Simulation summary

When the Li-Li pair (LiGa–LiGa) in beta-Ga2O3 (minimum-energy configuration at every charge state) is calculated with hybrid DFT (HSE06) (remark: the pair may not be bound; the supercell may bias an open shell's anisotropy; not checked against measurements), the dΔE_f/dε for (001) in-plane biaxial strain (positive in tension), q = -3, ε_F = 0 at the VBM is -97 meV/% and the ∂E_form/∂ε for [100] uniaxial loading with free lateral relaxation, tensile strain positive, charge -3, Fermi energy at the VBM is -27 meV/%.
When a Rh interstitial defect (Rh_i) in β-Si3N4 (minimum-energy configuration at every charge state) is calculated with hybrid DFT (HSE06) (remark: the supercell may bias an open shell's anisotropy; not checked against measurements), the dΔE_f/dε for (001) in-plane biaxial strain (positive in tension), q = +1, ε_F = 0 at the VBM is -78 meV/% and the ∂E_form/∂ε for [100] uniaxial loading with free lateral relaxation, tensile strain positive, charge +1, Fermi energy at the VBM is -22 meV/%.
When a Sb substitutional on Si (SbSi) in alpha-quartz SiO2 (minimum-energy configuration at every charge state) is calculated with DFT (r2SCAN) (remark: the supercell may bias an open shell's anisotropy; not checked against measurements), the strain derivative of the formation energy in charge state 0 under tensile biaxial strain in the (001) plane is -39 meV/%, the dE_f/dε for uniaxial stress ∥ [100] (ε > 0 in tension, q = 0, min. over orientations) is -24 meV/% and the highest slope of formation energy vs. tensile strain among defect orientations, uniaxial stress along [100], charge 0 is -1 meV/%.
When the N-N pair (NO–NO) in rutile SnO2 (P4_2/mnm) (minimum-energy configuration at every charge state) is calculated with hybrid DFT (HSE06) (remark: the supercell may bias an open shell's anisotropy; not checked against measurements), the strain derivative of the formation energy in charge state 0 under tensile biaxial strain in the (001) plane is -95 meV/%, the dE_f/dε for uniaxial stress ∥ [100] (ε > 0 in tension, q = 0, min. over orientations) is -23 meV/% and the highest slope of formation energy vs. tensile strain among defect orientations, uniaxial stress along [100], charge 0 is -17 meV/%.
When an Au substitutional on Hf (AuHf) in ordered Hf0.5Zr0.5O2 (Pc) (ordered phase of the alloy, minimum-energy defect configuration at each q) is calculated with hybrid DFT (HSE06) (remark: the supercell may bias an open shell's anisotropy; not checked against measurements), the strain derivative of the formation energy in charge state 0 under tensile biaxial strain in the (001) plane is 13 meV/% and the ∂E_form/∂ε for [100] uniaxial loading with free lateral relaxation, tensile strain positive, charge 0 is -17 meV/%.
When a vacancy of Al in alpha-Al2O3 (R-3c) (in its lowest form at each charge) is calculated with DD-r2SCAN (remark: the supercell may bias an open shell's anisotropy; not checked against measurements), the dΔE_f/dε for (001) in-plane biaxial strain (positive in tension), q = -2, ε_F = 0 at the VBM is -241 meV/%, the dE_f/dε for uniaxial stress ∥ [100] (ε > 0 in tension, q = -2, E_F = E_VBM, min. over orientations) is -97 meV/% and the upper limit over orientations of the formation energy vs. tensile strain slope, uniaxial stress along [100], charge -2, Fermi energy at the valence band edge is -73 meV/%.
We ran DD-r2SCAN on a Sc substitutional on La (ScLa) in hexagonal La2O3 (minimum-energy configuration at every charge state) (remark: the supercell may bias an open shell's anisotropy; not checked against measurements) and found that its dΔE_f/dε for (001) in-plane biaxial strain (positive in tension), q = +1, ε_F = 0 at the VBM is 95 meV/%, its dE_f/dε for uniaxial stress ∥ [100] (ε > 0 in tension, q = +1, E_F = E_VBM, min. over orientations) is 13 meV/% and its upper limit over orientations of the formation energy vs. tensile strain slope, uniaxial stress along [100], charge +1, Fermi energy at the valence band edge is 21 meV/%.
We ran DFT (r2SCAN) on a Tc substitutional on Zr (TcZr) in monoclinic ZrO2 (minimum-energy configuration at every charge state) (remark: the supercell may bias an open shell's anisotropy; not checked against measurements) and found that its dΔE_f/dε for (001) in-plane biaxial strain (positive in tension), q = +1, ε_F = 0 at the VBM is 110 meV/% and its ∂E_form/∂ε for [100] uniaxial loading with free lateral relaxation, tensile strain positive, charge +1, Fermi energy at the VBM is 59 meV/%.
When F on O's site next to Ti on Hf's site in monoclinic HfO2 (P21/c) (in its lowest form at each charge) is calculated with hybrid DFT (HSE06) (remark: the supercell may bias an open shell's anisotropy; not checked against measurements), the strain derivative of the formation energy in charge state 0 under tensile biaxial strain in the (001) plane is 36 meV/% and the ∂E_form/∂ε for [100] uniaxial loading with free lateral relaxation, tensile strain positive, charge 0 is -1 meV/%.
We ran DD-r2SCAN on the vacancy-H pair (Va_Ge–H_i) in rutile GeO2 (P4_2/mnm) (minimum-energy configuration at every charge state) (remark: the supercell may bias an open shell's anisotropy; not checked against measurements) and found that its dΔE_f/dε for (001) in-plane biaxial strain (positive in tension), q = -2, ε_F = 0 at the VBM is -218 meV/%, its dE_f/dε for uniaxial stress ∥ [100] (ε > 0 in tension, q = -2, E_F = E_VBM, min. over orientations) is -65 meV/% and its upper limit over orientations of the formation energy vs. tensile strain slope, uniaxial stress along [100], charge -2, Fermi energy at the valence band edge is -49 meV/%.
When a vacant In site (VIn) in ZnGaInO4 (P2/m) (cations ordered, energetically most favourable configuration at each charge) is calculated with hybrid DFT (HSE06) (remark: not checked against measurements), the dΔE_f/dε for (001) in-plane biaxial strain (positive in tension), q = -3, ε_F = 0 at the VBM is -83 meV/% and the ∂E_form/∂ε for [100] uniaxial loading with free lateral relaxation, tensile strain positive, charge -3, Fermi energy at the VBM is -11 meV/%.
When a B substitutional on Si (BSi) in zircon-type HfSiO4 (minimum-energy configuration at every charge state) is calculated with HSEsol (remark: the supercell may bias an open shell's anisotropy; not checked against measurements), the strain derivative of the formation energy in charge state 0 under tensile biaxial strain in the (001) plane is 52 meV/%, the dE_f/dε for uniaxial stress ∥ [100] (ε > 0 in tension, q = 0, min. over orientations) is -6 meV/% and the highest slope of formation energy vs. tensile strain among defect orientations, uniaxial stress along [100], charge 0 is 55 meV/%.
When a Fe substitutional on In (FeIn) in bixbyite In2O3 (minimum-energy configuration at every charge state) is calculated with hybrid DFT (HSE06) (remark: the supercell may bias an open shell's anisotropy; not checked against measurements), the dΔE_f/dε for (001) in-plane biaxial strain (positive in tension), q = +2, ε_F = 0 at the VBM is 95 meV/%, the dE_f/dε for uniaxial stress ∥ [110] (ε > 0 in tension, q = +2, E_F = E_VBM, min. over orientations) is 4 meV/% and the upper limit over orientations of the formation energy vs. tensile strain slope, uniaxial stress along [110], charge +2, Fermi energy at the valence band edge is 60 meV/%.
When the vacancy-vacancy pair (VO–VO) in bixbyite Sc2O3 (minimum-energy configuration at every charge state) is calculated with hybrid DFT (HSE06) (remark: the supercell may bias an open shell's anisotropy; not checked against measurements), the lowest (most negative or least positive) strain derivative of the formation energy among defect orientations, (001) biaxial tension, charge state +1, Fermi level at the valence band maximum is -14 meV/%, the maximum dE_f/dε over defect orientations for biaxial tensile strain in the (001) plane, q = +1, E_F at the VBM is 1 meV/%, the dE_f/dε for uniaxial stress ∥ [110] (ε > 0 in tension, q = +1, E_F = E_VBM, min. over orientations) is -32 meV/% and the upper limit over orientations of the formation energy vs. tensile strain slope, uniaxial stress along [110], charge +1, Fermi energy at the valence band edge is 32 meV/%.
We ran DD-r2SCAN on a vacancy of O in Si2N2O (Cmc21) (in its lowest form at each charge) (remark: the supercell may bias an open shell's anisotropy; not checked against measurements) and found that its dΔE_f/dε for (001) in-plane biaxial strain (positive in tension), q = -1, ε_F = 0 at the VBM is 169 meV/% and its ∂E_form/∂ε for [100] uniaxial loading with free lateral relaxation, tensile strain positive, charge -1, Fermi energy at the VBM is 135 meV/%.
When the O-H pair (O_F–H_i) in fluorite CaF2 (minimum-energy configuration at every charge state) is calculated with hybrid DFT (HSE06) (remark: the supercell may bias an open shell's anisotropy; not checked against measurements), the lowest (most negative or least positive) strain derivative of the formation energy among defect orientations, (001) biaxial tension, charge state +1, Fermi level at the valence band maximum is -93 meV/%, the maximum dE_f/dε over defect orientations for biaxial tensile strain in the (001) plane, q = +1, E_F at the VBM is -16 meV/%, the dE_f/dε for uniaxial stress ∥ [110] (ε > 0 in tension, q = +1, E_F = E_VBM, min. over orientations) is -55 meV/% and the upper limit over orientations of the formation energy vs. tensile strain slope, uniaxial stress along [110], charge +1, Fermi energy at the valence band edge is 18 meV/%.
We ran hybrid DFT (HSE06) on a Mg interstitial defect (Mg_i) in Si (minimum-energy configuration at every charge state) (remark: unreliable, as a carrier is only weakly bound) and found that its strain derivative of the formation energy in charge state 0 under tensile biaxial strain in the (001) plane is -78 meV/% and its ∂E_form/∂ε for [110] uniaxial loading with free lateral relaxation, tensile strain positive, charge 0 is -37 meV/%.
We ran DFT (r2SCAN) on a Mn substitutional on Ti (MnTi) in anatase TiO2 (minimum-energy configuration at every charge state) (remark: the supercell may bias an open shell's anisotropy; not checked against measurements) and found that its strain derivative of the formation energy in charge state 0 under tensile biaxial strain in the (001) plane is 14 meV/% and its ∂E_form/∂ε for [100] uniaxial loading with free lateral relaxation, tensile strain positive, charge 0 is 6 meV/%.
When Hf on Y's site in cubic Y2O3 (Ia-3) (in its lowest form at each charge) is calculated with DD-r2SCAN (remark: the supercell may bias an open shell's anisotropy; not checked against measurements), the biaxial strain coefficient of the defect formation energy ((001) plane, tensile positive), lowest value over all orientations, charge state 0 is 44 meV/%, the biaxial strain coefficient of the defect formation energy ((001) plane, tensile positive), highest value over all orientations, charge state 0 is 56 meV/%, the dE_f/dε for uniaxial stress ∥ [110] (ε > 0 in tension, q = 0, min. over orientations) is 0 meV/% and the highest slope of formation energy vs. tensile strain among defect orientations, uniaxial stress along [110], charge 0 is 42 meV/%.